With PET-OMAD-S (machine-learned potential), we obtain for Br6CsRbSn in F-43m a bulk modulus of 11 GPa. Calculations on the (110) GeMoSi3W surface in P4mm (4.6 Å film) with DFT (PBEsol) yield a surface energy γ of 2.30 J m⁻². With DFT-LDA, we obtain for a free-standing 2D crystal of Ge2RhTe6V in R3 (1 layer) a D(E) averaged from about 0.2 eV below to about 0.2 eV above E_F of 0.583 states/eV per atom, a spin polarisation near the Fermi level of 91.88 % and a highest spin moment of any atom of 1.822 μ_B. Calculations on a neutral native carbon interstitial (C_{i}) in C3NTi4 in Pm-3m (32-atom cell) with DFT (PBE) yield a D(E) averaged from about 0.4 eV below to about 0.4 eV above E_F of 0.259 states/eV per atom. With PET-OMat-S (machine-learned potential), we obtain for a chlorine-on-selenium substitution (Cl_{Se}) (site 1 of 2) in S3Se2Sn4Te3 in Pm (1 in 4) (remark: doubtful: it includes the strain energy of another functional's geometry) a substitution energy of -0.98 eV. With r²SCAN+rVV10, we obtain for the (001) surface of Ti2Ag in I4/mmm (11.9 Å film) a theoretical electronic band gap of 0.00 eV. With DFT (PBE), we obtain for the (11-20) SSeZn2 surface in R3m (5.8 Å film) (remark: doubtful: it includes the strain energy of another functional's geometry) a surface energy γ of 0.36 J m⁻². With PBE+D3(BJ), we obtain for a free-standing 2D crystal of Pt2Se6Sn in C2/m (2 layers) a theoretical smallest direct gap of 0.778 eV. Calculations on the (100) rutile-type F2Pd surface (9.6 Å film) with DFT (PBEsol) yield a work function φ of 6.70 eV. Calculations on the (0001) dhcp Co surface (9.9 Å film) with DFT (PBEsol) yield a D(E) averaged from about 0.2 eV below to about 0.2 eV above E_F of 1.048 states/eV per atom, a spin polarisation near the Fermi level of -70.58 % and a highest spin moment of any atom of 1.796 μ_B. Calculations on Ga2MgSc2 in P4/mbm with MS2 yield a D(E) averaged from about 0.4 eV below to about 0.4 eV above E_F of 0.654 states/eV per atom. Calculations on a nitrogen-on-oxygen substitution (N_{O}) (site 3 of 3) in O5Ta2 in Cmmm (1 in 20) with MACE-MPA-0 (machine-learned potential) yield a substitution energy of 4.54 eV. Calculations on InGaSeTe in Pm with r²SCAN+D4 yield a mean atomic volume of 30.1 Å^3/atom. With DFT (PBEsol), we obtain for the (010) surface of GeSiO4 in P21/c (4.3 Å film) a ⟨d_NN⟩ of 1.744 Å, a slab thickness between the outermost nuclei of 4.024 Å and a minimum nearest-neighbour distance of 1.707 Å. With DFT-LDA, we obtain for the (11-20) surface of EuGe2-type CaSi2 in P-3m1 (9.7 Å film) a D(E) averaged from about 0.2 eV below to about 0.2 eV above E_F of 0.273 states/eV per atom. Calculations on the (11-20) In2PSb surface in P3m1 (8.9 Å film) with WC yield a VBM depth below vacuum of 4.86 eV. With PBE+D3(BJ), we obtain for a free-standing 2D crystal of Hf2Se6Zr in P-31m (1 layer) a cleavage energy of 0.43 J m⁻². Calculations on the (101) CuRh2 surface in I4/mcm (7.3 Å film) with DFT (PBE) yield a work function φ of 4.55 eV. Calculations on the (11-20) CoPd surface in P-6m2 (8.0 Å film) with MEAM (force field) yield a surface energy γ of 2.05 J m⁻². Calculations on CdZn4STe4 in Imm2 with DFT (PBE) yield a unit-cell parameter a of 4.343 Å, a cell length b of 21.54 Å, a c of 6.131 Å, a volumetric mass density of 5.305 g/cm3, a ⟨d_NN⟩ of 2.571 Å and a minimum nearest-neighbour distance of 2.370 Å. With HSE06@PBE, we obtain for the (100) HfO2 surface in Pca21 (5.2 Å film) a conduction band minimum below the vacuum level of 2.69 eV. In the lab, HfO2 (phase not stated) shows an electron affinity of 2.7 eV. With DFT-LDA, we obtain for Li4Se3S in P3m1 a mean atomic volume of 17.3 Å^3/atom. With DFT (PBE), we obtain for the (100) surface of LaPt2GeSi in P4/nmm (6.5 Å film) a D(E) averaged from about 0.2 eV below to about 0.2 eV above E_F of 0.630 states/eV per atom. With RPBE, we obtain for Li3Ag in P63/mmc a D(E) averaged from about 0.2 eV below to about 0.2 eV above E_F of 0.361 states/eV per atom. Calculations on GeMgP6Si2Zn2 in Cm with DFT (PBEsol) (remark: doubtful: the average over energy may be far from the value at the Fermi level itself, and can even change the other way) yield a D(E) averaged from about 0.4 eV below to about 0.4 eV above E_F of 0.230 states/eV per atom. With DFT-LDA, we obtain for AlAs4In3 in P-43m an energy of mixing ΔE_mix (reference states: InAs and AlAs, both in space group F-43m) of 7.069 meV atom⁻¹. With r2SCAN meta-GGA, we obtain for the (10-11) In2Na surface in P6/mmm (11.1 Å film) a D(E) averaged from about 0.2 eV below to about 0.2 eV above E_F of 0.441 states/eV per atom. Calculations on the (010) C2GeSi2Sn surface in Cm (6.9 Å film) with DFT (PBEsol) yield a VBM depth below vacuum of 4.81 eV. Calculations on the (010) GeO4Ti surface in Cmmm (16.3 Å film) with DFT (PBE) yield a surface energy γ of 0.83 J m⁻². Calculations on NbMnN in I41md with PET-OMat-S (machine-learned potential) (remark: doubtful: it relaxed to a cell whose proportions differ from the given one's by over 8%) yield a Voigt–Reuss–Hill shear modulus of 59.81 GPa, an E_VRH of 154.0 GPa, a C11 of 358.9 GPa, a C12 of 140.3 GPa, a C13 of 74.23 GPa and a C33 of 88.32 GPa. Calculations on TaNbWSe4S2 in Cm with SevenNet-l3i5 (machine-learned potential) (remark: doubtful: it includes the strain energy of another functional's geometry) yield an energy of mixing ΔE_mix (reference states: TaNbWS6 and TaNbWSe6, both in space group Cm) of 4.007 meV atom⁻¹. Calculations on the (11-20) LaY surface in P-6m2 (10.7 Å film) with DFT-LDA yield a theoretical electronic band gap of 0.00 eV. Experimentally, bulk LaY (phase not stated) has a band gap of 0 eV (a metal, no gap).